Q: What does r²SCAN on r²SCAN+rVV10 geometries give for a surface Ru atom (bonded to 9 Ru, and to N of the adsorbate; level with the adsorbate-free surface's top heavy atom; one of 2 alike) beside the adsorbed product of the step SiMe3* → SiMe2* + Me* (earlier: SiMe3(NMe2) dissociates at its bond to NMe2) on bare Ru(0001) (coverage 0.99 per nm²) (remark: the product may have lower forms)?
A: The Bader charge on Ru in the ground state is 0.15 e and the q_Bader(Ru) with the core hole (hole charge included) is -0.15 e.